HfTi4N5 (I4/mmm), (110) surface, 4.3 Å film / r²SCAN / mean nearest-neighbour distance 2.069 Å / film thickness t from the outermost nuclear positions 2.256 Å / smallest interatomic separation 2.051 Å
FePt3Ga (C2/c), (001) surface, 6.6 Å film / r²SCAN / mean nearest-neighbour distance 2.545 Å / film thickness t from the outermost nuclear positions 4.595 Å / smallest interatomic separation 2.472 Å
ScPdCuSn (F-43m), (110) surface, 9.1 Å film / r²SCAN / mean nearest-neighbour distance 2.700 Å / film thickness t from the outermost nuclear positions 7.878 Å / smallest interatomic separation 2.675 Å
CoPt2Ni2Si4, (11-20) film, about 8 Å thick, with Ir for the outermost Co / PBEsol / mean nearest-neighbour distance 2.289 Å / height difference Δz between the highest and lowest atoms 6.352 Å / nearest-neighbour distance from a substitution site to the rest of the slab 2.305 Å
rubidium potassium niobium oxide RbK2NbO4 (I-42m), (100)-oriented surface, film 11.8 angstroms in thickness / PBEsol / mean nearest-neighbour distance 2.165 Å / film thickness t from the outermost nuclear positions 10.02 Å / smallest interatomic separation 1.849 Å
Ti4Fe2As3 (Amm2), (010) surface, 16.6 Å film / r²SCAN (remark: doubtful) / mean nearest-neighbour distance 2.497 Å / film thickness t from the outermost nuclear positions 15.85 Å / smallest interatomic separation 2.379 Å
Sr3SiO(001) (Pnma), film 3.5 angstroms in thickness / HSE06 / mean nearest-neighbour distance 2.569 Å / film thickness t from the outermost nuclear positions 2.137 Å / smallest interatomic separation 2.408 Å
BaPtZn intermetallic (P-6m2), (11-20)-oriented surface, film 8.8 angstroms in thickness / r²SCAN / mean nearest-neighbour distance 2.742 Å / film thickness t from the outermost nuclear positions 6.725 Å / smallest interatomic separation 2.479 Å
Pd5Sn2 intermetallic (Ibam), (010)-oriented surface, film 12.5 angstroms in thickness / r²SCAN / mean nearest-neighbour distance 2.654 Å / film thickness t from the outermost nuclear positions 11.75 Å / smallest interatomic separation 2.594 Å
magnesium vanadium bromide Mg2VBr6 (C2/m), free-standing 2D crystal, 2L / r2SCAN+D3(BJ) / mean nearest-neighbour distance 2.650 Å / height difference Δz between the highest and lowest atoms 9.277 Å / mean spacing of neighbouring layers 6.268 Å
TaRu5 (P-62m), (10-10) surface, 16.4 Å film / r²SCAN / mean nearest-neighbour distance 2.629 Å / film thickness t from the outermost nuclear positions 14.99 Å / smallest interatomic separation 2.489 Å
AuIn8 intermetallic (I4/mmm), (100)-oriented surface, film 9.8 angstroms in thickness / PBEsol / mean nearest-neighbour distance 3.007 Å / film thickness t from the outermost nuclear positions 7.990 Å / smallest interatomic separation 2.920 Å
magnesium yttrium copper germanide Mg2YCu2Ge2 (R-3m), (11-20)-oriented surface, film 8.4 angstroms in thickness / r²SCAN / mean nearest-neighbour distance 2.568 Å / film thickness t from the outermost nuclear positions 6.938 Å / smallest interatomic separation 2.447 Å
RhCo4 intermetallic (I4/mmm), (110)-oriented surface, film 5.4 angstroms in thickness / PBEsol / mean nearest-neighbour distance 2.412 Å / film thickness t from the outermost nuclear positions 3.761 Å / smallest interatomic separation 2.352 Å
Ti2Nb2CN3 (P4mm), (110) surface, 8.7 Å film / r²SCAN / mean nearest-neighbour distance 2.086 Å / film thickness t from the outermost nuclear positions 6.945 Å / smallest interatomic separation 1.989 Å
vanadium niobium oxide VNbO4 (C2/m), (001)-oriented surface, film 18.7 angstroms in thickness / HSE06 / mean nearest-neighbour distance 1.886 Å / film thickness t from the outermost nuclear positions 17.32 Å / smallest interatomic separation 1.778 Å
Ba2PtCu intermetallic (R3m), (11-20)-oriented surface, film 6.7 angstroms in thickness / r²SCAN / mean nearest-neighbour distance 2.833 Å / film thickness t from the outermost nuclear positions 4.501 Å / smallest interatomic separation 2.455 Å
VCoPtPd intermetallic (I-4m2), (100)-oriented surface, film 7.5 angstroms in thickness / PBEsol (remark: doubtful) / mean nearest-neighbour distance 2.536 Å / film thickness t from the outermost nuclear positions 5.768 Å / smallest interatomic separation 2.501 Å
cesium nickel bromide Cs2NiBr5 (I4mm), (100)-oriented surface, film 11.3 angstroms in thickness / r²SCAN / mean nearest-neighbour distance 2.715 Å / film thickness t from the outermost nuclear positions 10.87 Å / smallest interatomic separation 2.362 Å
Fe2Co2Ni intermetallic (I4mm), (100)-oriented surface, film 4.9 angstroms in thickness / PBEsol / mean nearest-neighbour distance 2.357 Å / film thickness t from the outermost nuclear positions 3.891 Å / smallest interatomic separation 2.288 Å
CuTa2O6 (P-1), (100) surface, 3.6 Å film / HSE06 (remark: not the ground state) / mean nearest-neighbour distance 1.853 Å / film thickness t from the outermost nuclear positions 2.455 Å / smallest interatomic separation 1.808 Å
Cd2Zn3S3Se2 (R3m), (11-20) surface, 8.0 Å film / HSE06 / mean nearest-neighbour distance 2.384 Å / film thickness t from the outermost nuclear positions 6.997 Å / smallest interatomic separation 2.271 Å
calcium iridium platinum silicide CaIrPtSi2 (P4/nmm), (100)-oriented surface, film 8.2 angstroms in thickness / r²SCAN / mean nearest-neighbour distance 2.525 Å / film thickness t from the outermost nuclear positions 6.276 Å / smallest interatomic separation 2.340 Å
scandium nickel carbide Sc3NiC4 (Immm), (100)-oriented surface, film 6.8 angstroms in thickness / r²SCAN / mean nearest-neighbour distance 1.821 Å / film thickness t from the outermost nuclear positions 5.253 Å / smallest interatomic separation 1.338 Å